Computed values

With r2SCAN with semicore states, we obtain for an O atom (bonded to 1 Ga and 2 Zn at 1.81 to 1.93 Å) in gallium zinc oxide (amorphous, 1 Ga per 5 Zn) (defect-free, quenched sample 5) (remark: such values missed their lab check; a learned potential made the glass) an electric quadrupole coupling constant C_Q of the O-17 nucleus of 3.95 MHz. Calculations on AlSb (F-43m) with Cd on 3.12% of the Al sites (5.4×10²⁰ cm⁻³) (periodic array of neutral dopants, at the undoped r2SCAN+rVV10 lattice, no spin-orbit coupling) with DFT (r2SCAN) (remark: not checked against measurements) yield an E<sub>VBM</sub> − E<sub>F</sub> of the pure host at equal hole concentration with a homogeneous compensating background charge of 0.174 eV. Calculations on zirconium disilicide in Cmcm, No. 63 with RPBE on rescaled r2SCAN geometries (remark: not checked against measurements) yield a bulk ballistic conductance per unit area along [1-10] at 300 K of 0.232 ×10¹⁵ S/m². Calculations on the etch step (*Si)SiCl3 + *Ge-Cl → *Si-*Ge + SiCl4(g), where the two that stay were already bonded before the step (SiCl4 leaving, with a neighbour's Cl; once the site has reacted with 2 Cl2) on (100) surface of Si<sub>0.5</sub>Ge<sub>0.5</sub> in the 2×1 reconstruction with one Cl at each end of every dimer (at the Si that starts bonded to Cl at 2.05, Cl at 2.05, Cl at 2.06 and Si at 2.46 Å, whose 2.46 Å bond breaks, 1.22 nm² cell) with RPBE//r2SCAN+rVV10 (remark: r2SCAN+rVV10 missed its lab check on desorption; includes a rearrangement after desorption; includes the strain of a crowded layer; may include the relief of strain in an etched pit; one random arrangement of the alloy) yield a desorption energy of the gas-phase product of -1.20 eV. With HISS, we obtain for an N vacancy plus O close to the interface between Al<sub>2</sub>O<sub>3</sub> and the (0001) face of GaN (0.9 Å into the GaN from interface 2, the N face, (000-1), of GaN against Al2O3) (remark: one site in one model; not checked against measurements) a binding energy E<sub>b</sub> referenced to an isolated O atom, positive for a bound state, with the defect charge unchanged at +1 of 7.86 eV, a binding energy E<sub>b</sub> referenced to an isolated O atom, positive for a bound state, with the defect charge unchanged at -1 of 7.09 eV, an O binding energy E<sub>b</sub> (free-atom reference, positive if bound, E<sub>F</sub> at GaN midgap) of 7.86 eV and an energy cost of removing the bound O as a free atom with E<sub>F</sub> at the conduction band edge of GaN of 7.69 eV. Calculations on randomly located cobalt vacancy defects (V_Co) in dicobalt silicide in Pnma, No. 62 (3.1 per 100 lattice sites, or 5% of the Co sites, begun with parallel moments, atoms at rest, averaged over directions) with LDA + Kubo-Greenwood on PBEsol geometries (remark: may be somewhat high, as the method gives the perfect crystal a resistivity too; unreliable and perhaps mostly an artifact, as the method gives even the perfect crystal a sizable resistivity; the host has few or slow carriers, so it may be off severalfold; functionals differ widely on it; any ferromagnetism of this host is weak, and may not be real) yield a ρ<sub>0</sub>↑ (↑ = spin parallel to the starting moments) of 210 μΩ·cm and a ρ<sub>0</sub>↓ (↓ = spin antiparallel to the starting moments) of 240 μΩ·cm. Calculations on a bilayer of GaSe-type GaInS2 (S-Ga-In-S from the bottom) on ZrS2 in AbC BaaB stacking (sites lettered from the bottom, anions in capitals, strained to a common lattice) with r2SCAN+rVV10 (remark: not checked against measurements) yield an energy relative to AbC AccA stacking of 10.60 meV per unit cell, a vertical distance between the nearest atomic planes of adjacent layers of 3.125 Å, an out-of-plane potential difference (top minus bottom, in vacuum) of -439.5 mV, a rigid-layer shear mode frequency of 14.6 1/cm, an out-of-plane rigid-layer mode frequency of 32.2 1/cm and a 2D electron density lost by the bottom layer to the top layer of 0.30 ×10¹² cm⁻². With RPBE on r2SCAN geometries, we obtain for zinc impurity atoms dissolved in molybdenum mononitride in Pnma, No. 62 (rich limits set by the pure elements or spontaneous vacancies, ignoring other compounds) (remark: not checked against measurements; the perfect host can distort, which makes this less sure; this route is in doubt) an equilibrium interstitial diffusion activation energy Q in the Mo-rich limit, measured from its lowest-energy site of 7.36 eV and an equilibrium interstitial diffusion activation energy Q in the N-rich limit, measured from its lowest-energy site of 7.80 eV. Calculations on the aqueous cleavage of the Si-O bond of the silicon oxynitride cluster model Si(NH<sub>2</sub>)<sub>3</sub>-OSiH<sub>3</sub> by OH⁻ with N(CH<sub>3</sub>)<sub>4</sub>⁺ (3 further explicit waters, etchant at 1 mol/L, its parts already together, associative path) with ωB97M-V/SMD//B3LYP-D4 (remark: this method missed its lab check) yield an electronic energy ΔE of the prereaction complex referenced to the free reactants of -44.6 kJ/mol, an electronic energy of the first transition structure (Si–O formation accompanied by H transfer) measured from the reactants at infinite separation of -15.7 kJ/mol, a ΔE<sub>elec</sub> of the intermediate (adduct) vs. separated reactants of -65.5 kJ/mol, a ΔE<sub>elec</sub> of the Si–O bond-breaking transition state TS2 vs. separated reactants of -41.4 kJ/mol and an electronic energy of the product complex relative to the isolated reactants of -77.6 kJ/mol. Calculations on V on In's site in ZnInGaO4 in R3m (ordered model, charge +2, no free-carrier scattering, 1e20 defects/cm³) with HSE06 (partly with r2SCAN force constants) + T-matrix and Boltzmann transport (remark: the same calculation in r2SCAN missed its lab check on dopants that give free carriers; the defect's scattering is probably a little low; the change in the bonds probably reaches beyond the atoms calculated; the real, disordered material conducts heat much less well) yield a mean phonon scattering rate at 1 THz due solely to defect-induced IFC changes of 1.3 ns⁻¹ and a mean phonon scattering rate at 1.5 THz due solely to defect-induced IFC changes of 9.2 ns⁻¹. Calculations on a Ga atom (bonded to 5 O; 3.12 Å from the defect) at interstitial H (charge -1; as H on metal; nearest metals Ga at 1.5 Å, Ga at 2.6 Å, Ga at 2.7 Å, In at 2.8 Å and Ga at 3.1 Å) in amorphous In-Ga oxide (In:Ga = 1:5) with LAK on r2SCAN geometries (remark: such values missed their lab check; a learned potential made the glass; usually not the lowest form at this charge; includes a lasting rearrangement of the glass) yield a ⁷¹Ga NMR quadrupolar coupling parameter C_Q of -13.7 MHz. Calculations on the Ge<sub>C</sub>–H<sub>i</sub> complex in diamond (carbon) (net spin 0 μB at charge +1 and 1 μB at charge 0) with hybrid DFT (HSE06) (remark: it has rearranged away from the named sites; the pair isn't bound at some charges) yield a (+/0) level relative to the valence band maximum of 1.43 eV and a (+/0) level's depth below the conduction band minimum of 3.87 eV.